## monoclinic gallium oxide, Ni substitutional on Ga
r2SCAN, against HSE06's band edges results
depth of the donor charge transition level from the CBM: 2.56 eV
acceptor level above the VBM: 2.27 eV
deepest defect level measured from the nearest band edge: 1.91 eV
peak emission energy Eem of the defect: 1.41 eV
classical capture barrier: 0.58 eV

## Cd2TeS (space group Cm), (30-1) surface
r2SCAN+rVV10 results
E_surf: 0.5 J/m2

## Rh3Y7 (space group #186)
r2SCAN meta-GGA results
bulk modulus K: 62 GPa

## MgO2 (space group Pa-3)
r2SCAN+rVV10 results
D_calc: 3.34 g/cm^3
E_compound − E_competing phases: 109 meV atom⁻¹
E_coh: 4.44 eV atom⁻¹
experiment: density 3.3 g/cm³, cohesive energy 303.6 kcal/mol (single crystal, atomization enthalpy at 298.15 K)

## (10-14) ordered Hf0.5Ti0.5N surface (space group #166)
r2SCAN meta-GGA results
O adsorption energy (r2SCAN): -1.287 eV

## (0001) TiMn2O6 surface (space group #162)
r2SCAN meta-GGA results
energy of adsorption Ead of H bound to an anion: -1.00 eV

## YAB (YAB)
r2SCAN meta-GGA results
optical dielectric constant calculated with r2SCAN: 3.08

## eulytine (bismuth orthosilicate), Na at an interstitial site
the study of a defect (r2SCAN, against HSE06's band edges) results
mid-gap defect formation energy in the most favourable chemical-potential limit: 0.88 eV
formation energy of the interstitial with the Fermi level at midgap, referenced to the pure element: -0.96 eV

## (102) orthorhombic molybdenum digermanide surface
RPBE results
RPBE adsorption energy of O: -0.33 eV

## ordered MgSn0.5Ge0.5P2 (space group #82)
HSE06 hybrid DFT results
heat of formation: -0.4 eV atom⁻¹

## In2Ba7Se6F8 (space group #12)
r2SCAN meta-GGA results
modulus of rigidity (G): 20 GPa
elastic modulus (E): 52 GPa

## O3-NaScO2 (space group R-3m)
r2SCAN meta-GGA results
theoretical minimum direct band gap: 5.25 eV

## Zr2TcRh (space group Fm-3m)
r2SCAN meta-GGA results
heat of formation: -0.7 eV atom⁻¹

## VLuO3 perovskite
r2SCANh results
D_calc: 8.37 g/cm^3
E_compound − E_competing phases: -25 meV atom⁻¹

## TiCu3LiSe4 (space group #215)
r2SCAN+rVV10 results
modulus of rigidity (G): 22 GPa
elastic modulus (E): 58 GPa

## CuPd7 (space group #225)
r2SCAN meta-GGA results
elongation of the equilibrium crystal habit: 1
ECS flatness: 1
proportion of the equilibrium particle surface occupied by the dominant facet type: 53.9 %
Wulff-averaged surface energy: 1.64 J/m2
E_f of a 5 nm nanoparticle: 0.159 eV atom⁻¹
degree of sphericity of the equilibrium crystal habit: 0.94

## Ti3Bi2La2O12 (space group #7)
r2SCAN meta-GGA results
D_calc: 7.04 g/cm^3
E_compound − E_competing phases: -16 meV atom⁻¹
E_coh: 6.19 eV atom⁻¹

## PtAgO2 (space group #10)
r2SCANh results
heat of formation: -0.5 eV atom⁻¹

## AsS2 (space group C2)
r2SCAN+rVV10 results
total magnetic moment per atom: 0.0 μB per atom

## Cu2GeO3 (space group #9), Ir substitutional on Ge
r2SCAN, against HSE06's band edges results
acceptor level above the VBM: 1.00 eV
deepest defect level measured from the nearest band edge: 0.55 eV

## Zn2AgBO4 (space group #31)
r2SCAN meta-GGA results
cell volume per atom: 10 Å^3/atom

## (111) Ru3Ge7 surface (space group #229)
r2SCAN meta-GGA results
vacuum work function: 4.6 eV

## (011) In2BaSe4 surface (space group #70)
r2SCAN+rVV10 results
E_surf: 0.5 J/m2

## Al2MgGeN4 (space group #121)
r2SCANh results
theoretical minimum direct band gap: 4.75 eV
theoretical electronic band gap Eg with SOC included: 4.74 eV
D_calc: 3.92 g/cm^3
E_compound − E_competing phases: 40 meV atom⁻¹

## (201) Zr2Y2N3 surface (space group #12)
r2SCAN meta-GGA results
vacuum work function: 3.2 eV

## Y2Si (space group Cmcm)
r2SCAN meta-GGA results
elongation of the equilibrium crystal habit: 1.23
ECS flatness: 1.04
proportion of the equilibrium particle surface occupied by the dominant facet type: 24 %
Wulff-averaged surface energy: 1.14 J/m2
E_f of a 5 nm nanoparticle: -0.381 eV atom⁻¹
degree of sphericity of the equilibrium crystal habit: 0.94

## Mg4HfN4 (space group P-1)
r2SCAN meta-GGA results
bulk modulus K: 118 GPa

## ZnAuLu2 (space group #225)
r2SCAN meta-GGA results
total magnetic moment per atom: 0.0 μB per atom

## BaRh2P2 (space group I4/mmm), (001) surface
r2SCAN meta-GGA results
vacuum work function: 1.6 eV

## β-gallium(II) sulfide, scheme: MBD-FI, parts: layers
HSE06+TS (on r2SCAN+rVV10's structures, with its gain from restacking) results
E_exf (HSE06+TS): 22.4 meV/Å^2

## CaCrO4 (space group I41/a)
HSE06 hybrid DFT results
theoretical minimum direct band gap: 3.65 eV

## W8Al15PdO48 (space group #5)
HSE06 hybrid DFT results
remark: the magnetic order is undecided
total magnetic moment per atom: 0.0 μB per atom